DFT results

Au9 Ba1 Pd3 (C2/m, no. 12) by r2SCAN -> unscreened Drude ħω_p 4.35 eV, minimum Drude plasma frequency over polarization directions 3.73 eV, −Re(ε)/Im(ε) at a wavelength of 633 nm 0.25, solar absorptance of an opaque sample 40 %, luminous transmittance of a 10 nm thick film 32 %, spectral width of the hyperbolic regime 0.00 eV
Sr2Pd2In3 (C2/m) by r2SCAN -> unscreened Drude ħω_p 3.88 eV, minimum Drude plasma frequency over polarization directions 3.03 eV, position of the lowest plasmon resonance 10.90 eV, −Re(ε)/Im(ε) at a wavelength of 633 nm 0.43, solar absorptance of an opaque sample 39 %, luminous transmittance of a 10 nm thick film 34 %